MnRuP (space group P-62m)
functional: r²SCAN
reflectivity (450 nm): 52 %
reflectivity (550 nm): 50 %
reflectivity (633 nm): 49 %
reflectivity (650 nm): 49 %

Ba$_{2}$Pd$_{6}$ZnGa (space group No. 12)
functional: r²SCAN
reflectivity (450 nm): 52 %
reflectivity (550 nm): 52 %
reflectivity (633 nm): 49 %
reflectivity (650 nm): 48 %

La$_{2}$ZnSnBi$_{3}$ (space group No. 115)
functional: r²SCAN+rVV10
reflectivity (450 nm): 50 %
reflectivity (550 nm): 47 %
reflectivity (633 nm): 43 %
reflectivity (650 nm): 42 %

ScMo$_{2}$B$_{2}$ (space group No. 127)
functional: r²SCAN
reflectivity (450 nm): 52 %
reflectivity (550 nm): 55 %
reflectivity (633 nm): 55 %
reflectivity (650 nm): 55 %

YPtZn$_{2}$Ga (space group No. 44)
functional: r²SCAN
reflectivity (450 nm): 47 %
reflectivity (550 nm): 56 %
reflectivity (633 nm): 70 %
reflectivity (650 nm): 70 %

Ba$_{3}$Sr$_{2}$Al$_{5}$Sn (space group No. 187)
functional: r²SCAN
reflectivity (450 nm): 47 %
reflectivity (550 nm): 52 %
reflectivity (633 nm): 54 %
reflectivity (650 nm): 54 %

Cu$_{4}$In (space group No. 74)
functional: r²SCAN
reflectivity (450 nm): 51 %
reflectivity (550 nm): 61 %
reflectivity (633 nm): 72 %
reflectivity (650 nm): 76 %

Mg2GaAl (space group P21/m)
functional: r²SCAN
reflectivity (450 nm): 75 %
reflectivity (550 nm): 70 %
reflectivity (633 nm): 65 %
reflectivity (650 nm): 65 %

Ca2YPt2 (space group P4/mbm)
functional: r²SCAN
reflectivity (450 nm): 45 %
reflectivity (550 nm): 47 %
reflectivity (633 nm): 53 %
reflectivity (650 nm): 53 %

RbKZn$_{2}$BiAs (space group No. 156)
functional: r²SCAN+rVV10
reflectivity (450 nm): 36 %
reflectivity (550 nm): 35 %
reflectivity (633 nm): 31 %
reflectivity (650 nm): 30 %

La3Rh2In4 (space group P-6)
functional: r²SCAN
reflectivity (450 nm): 50 %
reflectivity (550 nm): 56 %
reflectivity (633 nm): 55 %
reflectivity (650 nm): 54 %

SrPdAgGa$_{2}$ (space group No. 129)
functional: r²SCAN
reflectivity (450 nm): 58 %
reflectivity (550 nm): 74 %
reflectivity (633 nm): 76 %
reflectivity (650 nm): 76 %

TlAgHgF$_{6}$ (space group No. 102)
functional: r²SCAN
reflectivity (450 nm): 8 %
reflectivity (550 nm): 8 %
reflectivity (633 nm): 9 %
reflectivity (650 nm): 9 %

Mg$_{2}$Ni$_{2}$Al (space group No. 71)
functional: r²SCAN
reflectivity (450 nm): 52 %
reflectivity (550 nm): 56 %
reflectivity (633 nm): 58 %
reflectivity (650 nm): 58 %

CaGe (space group No. 63)
functional: r²SCAN
reflectivity (450 nm): 43 %
reflectivity (550 nm): 43 %
reflectivity (633 nm): 35 %
reflectivity (650 nm): 35 %

Sc$_{2}$AlSn$_{2}$ (space group No. 71)
functional: r²SCAN
reflectivity (450 nm): 48 %
reflectivity (550 nm): 50 %
reflectivity (633 nm): 54 %
reflectivity (650 nm): 55 %

SrPt$_{2}$Ga (space group No. 166)
functional: r²SCAN
reflectivity (450 nm): 50 %
reflectivity (550 nm): 57 %
reflectivity (633 nm): 61 %
reflectivity (650 nm): 62 %

Ru$_{2}$WAl (space group No. 225)
functional: r²SCAN
reflectivity (450 nm): 58 %
reflectivity (550 nm): 53 %
reflectivity (633 nm): 49 %
reflectivity (650 nm): 49 %

TiNbGaN (space group P-6m2)
functional: r²SCAN
reflectivity (450 nm): 54 %
reflectivity (550 nm): 56 %
reflectivity (633 nm): 48 %
reflectivity (650 nm): 48 %

Ca$_{2}$Au$_{3}$Zn (space group No. 25)
functional: r²SCAN
reflectivity (450 nm): 58 %
reflectivity (550 nm): 51 %
reflectivity (633 nm): 51 %
reflectivity (650 nm): 54 %

BaSrAg$_{2}$ (space group No. 225)
functional: r²SCAN
reflectivity (450 nm): 53 %
reflectivity (550 nm): 33 %
reflectivity (633 nm): 31 %
reflectivity (650 nm): 30 %

MgPt$_{3}$B (space group No. 166)
functional: r²SCAN
reflectivity (450 nm): 56 %
reflectivity (550 nm): 54 %
reflectivity (633 nm): 56 %
reflectivity (650 nm): 57 %

Sc$_{6}$Ru$_{5}$Ir (space group No. 71)
functional: r²SCAN
reflectivity (450 nm): 40 %
reflectivity (550 nm): 42 %
reflectivity (633 nm): 32 %
reflectivity (650 nm): 30 %

V$_{2}$Cr$_{2}$C$_{3}$ (space group No. 12)
functional: r²SCAN
reflectivity (450 nm): 48 %
reflectivity (550 nm): 50 %
reflectivity (633 nm): 53 %
reflectivity (650 nm): 54 %